The reaction [C6H4N3]H* + HfCp(NMe2)3 → [C6H4N3]Hf(C5H5)(NMe2)2* + HNMe2 (HfCp(NMe2)3 = (cyclopentadienyl)tris(dimethylamido)hafnium) at a full inhibitor layer of benzotriazole (bound by benzotriazole → C6H5N3*; 2.0 per nm²) on pristine W(110) (1.48 nm² cell, gas at 10 Pa) was studied in transition-state theory on rev-vdW-DF2//r2SCAN+rVV10 (remark: not checked against measurements; a spectator ligand has slipped on or left its metal; from a constrained structure, not a true saddle; with estimated vibrations), where its log10 of the net turnover frequency in s⁻¹ at 150 °C, neglecting competing reactions equals -8.6, its log10 of the net turnover frequency in s⁻¹ at 250 °C, neglecting competing reactions equals -8.3 and its log10 of the net turnover frequency in s⁻¹ at 350 °C, neglecting competing reactions equals -8.1.
The reaction N-H* + RuCp2 → N-Ru(C5H5)* + CpH (RuCp2 = bis(cyclopentadienyl)ruthenium) on amorphous Si3N4 with 4.3 NH2 and 4.3 NH per nm² (1.16 nm² cell, gas at 10 Pa) was studied in transition-state theory on optB88-vdW//r2SCAN+rVV10 (remark: r2SCAN+rVV10 missed its lab check on sticking probabilities; its edge-sharing tetrahedra may be unusually reactive; one patch of a glass that a learned potential made; the slab has a lower form), where its log10 of the net turnover frequency in s⁻¹ at 150 °C, neglecting competing reactions equals -17.6, its log10 of the net turnover frequency in s⁻¹ at 250 °C, neglecting competing reactions equals -14.3, its log10 of the net turnover frequency in s⁻¹ at 350 °C, neglecting competing reactions equals -12.1 and its log10 of the net turnover frequency in s⁻¹ at 450 °C, neglecting competing reactions equals -10.5.